DFT results

r²SCAN+U run on trigonal USrLiBr6 in No. 163 finished: DOS effective mass md* of the conduction band = 7.7 m₀, conduction-band effective DOS at room temperature = 5.4e+20 cm^-3, energy offset of the next same-spin conduction band = 0.00 eV, energy distance to the bottom of the conduction band of opposite spin = 0.54 eV, mdh* = 31 m₀, NV (300 K) = 4.4e+21 cm^-3
r²SCAN+rVV10 run on Rb2Ge2S5 in C2/c finished: DOS effective mass md* of the conduction band = 0.81 m₀, conduction-band effective DOS at room temperature = 1.8e+19 cm^-3, energy separation between the two lowest conduction bands = 0.01 eV, hole effective mass mh* = 3.5 m₀, mdh* = 6.1 m₀, NV (300 K) = 3.7e+20 cm^-3
r2SCAN run on orthorhombic ZrCaCsF7 in No. 63 finished: DOS effective mass md* of the conduction band = 7.1 m₀, conduction-band effective DOS at room temperature = 4.8e+20 cm^-3, energy separation between the two lowest conduction bands = 0.01 eV, hole effective mass mh* = 15 m₀, mdh* = 18 m₀, NV (300 K) = 1.9e+21 cm^-3
r²SCAN+rVV10 run on trigonal YPbNaCl6 in No. 163 finished: DOS effective mass md* of the conduction band = 2.6 m₀, conduction-band effective DOS at room temperature = 1.1e+20 cm^-3, energy separation between the two lowest conduction bands = 0.15 eV, hole effective mass mh* = 0.84 m₀, mdh* = 0.79 m₀, NV (300 K) = 1.8e+19 cm^-3